According to MS0, Zr substituting for Sr in SrY2Al9 (R-3m) (1 in 4) has a near-Fermi-level density of states (DOS, window half-width ≈ 0.4 eV) of 0.432 states/eV per atom.

At the r2SCAN+D3(BJ) level, the Cu_Pd defect (next to 4 Mo and 8 Pd) in intermetallic MgMoPd₆ (P4/mmm) (1 in every 24 substituted) shows a near-Fermi-level density of states (DOS, window half-width ≈ 0.4 eV) of 0.465 states/eV per atom, a spin polarization near the Fermi level of 31.70 %, a total spin moment per cell of 2.951 μ_B and a largest single-site spin moment (m_max) of 0.689 μ_B.

At the HSE06 level, the (11-20) SrGaSiH surface (P3m1) (slab thickness = 8.3 Å) shows a calculated bandgap energy of 1.03 eV.

According to r2SCAN+rVV10, a (100) slab of barium palladium aluminum silicide BaPdAlSi₂ (I-4m2) (slab thickness = 6.4 Å) has an electron work function of 3.70 eV.

According to HSE06, La2CuZnSi2 (P-6m2) has a near-Fermi-level density of states (DOS, window half-width ≈ 0.2 eV) of 0.639 states/eV per atom.

At the PBEsol level, the Pb_Sb defect in Ti₄AuSbN₂ (P-6m2) (1 in every 4 substituted) shows a substitution energy of 0.50 eV.

According to OFR2, the barium rhodium boride BaRhB (P4/nmm) has a near-Fermi-level density of states (DOS, window half-width ≈ 0.2 eV) of 0.553 states/eV per atom.

According to r2SCAN, La2Se3 (P21/m) has a length of lattice vector a of 8.380 Å, a lattice constant b of 4.284 Å and a lattice parameter c of 8.563 Å.

According to PBEsol, ordered CdS₀.₂Se₀.₈ (I-4) has a compression modulus of 54 GPa.

According to HSE06, a (101) slab of calcium cobalt antimonide CaCo₂Sb₂ (I4/mmm) (slab thickness = 11.8 Å) has a near-Fermi-level density of states (DOS, window half-width ≈ 0.2 eV) of 0.190 states/eV per atom, a spin polarization near the Fermi level of 61.32 % and a largest single-site spin moment (m_max) of 1.895 μ_B.

At the HSE06 level, the C_O defect (6-fold site) in barium strontium tantalum oxide Ba₃SrTa₂O₉ (P-3m1) (3.7% C doping) shows a calculated largest gap near EF of 2.355 eV, a calculated energy separation between the highest filled and lowest empty states of 2.355 eV and a total spin moment per cell of 2 μ_B.

At the HISS level, intermetallic SrTiSn₃ (P6₃/mmc) shows a near-Fermi-level density of states (DOS, window half-width ≈ 0.2 eV) of 0.342 states/eV per atom.

According to optB88-vdW, Mo₃VS₇Te (Pm) has a near-Fermi-level density of states (DOS, window half-width ≈ 0.4 eV) of 0.385 states/eV per atom.

At the PET-OMat-S (machine-learned potential) level, a vanadium atom occupying a Co lattice site in B2 CoFe (Pm-3m) (1 in every 16 substituted) shows a substitution energy of 0.00 eV.

At the r2SCAN level, the (001) intermetallic SrMg₂Rh surface (Cmcm) (slab thickness = 16.0 Å) shows an electron work function of 3.32 eV.

According to HSE06, Ca₂NH (Fd-3m) has an E_f of -0.81 eV atom⁻¹.

According to r2SCAN, ordered Ga₀.₄Al₀.₆Sb (I-4m2) has a V/N of 29.2 Å³ per atom.

At the HISS level, the (0001) intermetallic Ta₂Co₃Au₂ surface (R-3m) (slab thickness = 6.6 Å) shows a near-Fermi-level density of states (DOS, window half-width ≈ 0.2 eV) of 0.315 states/eV per atom, a spin polarization near the Fermi level of 18.40 % and a largest single-site spin moment (m_max) of 2.263 μ_B.

At the r2SCAN+SOC level, intermetallic HfNi₂ZnAl₄ (I4/mmm) shows a near-Fermi-level density of states (DOS, window half-width ≈ 0.4 eV) of 0.363 states/eV per atom.

At the LDA level, the (11-20) intermetallic PdNiIn₃ surface (P-3m1) (slab thickness = 8.9 Å) shows a near-Fermi-level density of states (DOS, window half-width ≈ 0.2 eV) of 0.423 states/eV per atom.

According to r2SCAN, the rubidium potassium sodium antimonide RbKNaSb (P-3m1) has a calculated bandgap energy of 0.78 eV.

According to LDA, a neutral Ga vacancy (site 3 of 3) in Ga2Al2PAs3 (Cm) (32-atom cell) (remark: doubtful) has a total spin moment per cell of 0.211 μ_B and a largest single-site spin moment (m_max) of 0.068 μ_B.

According to PBEsol, the (110) intermetallic MgSc₂Ir surface (P4/mmm) (slab thickness = 17.6 Å) has a surface energy σ of 1.18 J m-2.

At the HSE06 level, a (100) slab of sodium gallium iodide Na₄GaI₅ (C2/m) (slab thickness = 6.6 Å) shows a calculated bandgap energy of 3.23 eV.

At the r2SCAN level, In₄B₄P₂Sb₃As₃ (Fmm2) shows a V/N of 21.8 Å³ per atom.

According to r2SCAN, intermetallic LaY₃Sn₄ (Cm) has a near-Fermi-level density of states (DOS, window half-width ≈ 0.4 eV) of 0.572 states/eV per atom, a modulus of rigidity (Hill average) of 34.63 GPa, a VRH Young's modulus of 88.45 GPa, an E_mix (ref. LaSn and YSn, both Cmcm) of 20.21 meV atom⁻¹, a Poisson's ratio (Voigt–Reuss–Hill average) of 0.277 and a longitudinal sound speed in the polycrystalline material of 4.207 km/s.

At the PBEsol level, Ba₂UMnS₄O₂ (I4/mmm) shows a V/N of 21.3 Å³ per atom.

According to r2SCAN, the neutral V_Ba defect (next to 3 Ag and 2 Pt) in intermetallic Ba₄PtAg₂ (P-1) (35-atom simulation cell, with respect to the elemental phases) has a formation energy of 2.21 eV.

At the LAK level, the neutral Ge_Si defect in ordered Ge₀.₅Si₀.₅O₂ (P-42₁m) (24-atom simulation cell, with respect to the elemental phases) (remark: doubtful: it includes the strain energy of another functional's geometry) shows a formation energy of 3.22 eV.

According to HSE06, the (100) intermetallic ZrMnPt₂ surface (I4/mmm) (slab thickness = 12.0 Å) has an electron work function of 4.10 eV.

According to HSE06, the In_Zn defect in LiNbO3-type ZnSnO₃ (1 in every 8 substituted) has a calculated largest gap near EF of 2.595 eV and a calculated energy separation between the highest filled and lowest empty states of 0.000 eV. Experimentally, undoped ZnSnO3 (R3c) has a band gap of 3.4 eV.

At the HISS+SOC level, a (100) slab of yttrium palladium arsenide YPdAs (Pnma) (slab thickness = 13.9 Å) shows an electron work function of 2.64 eV.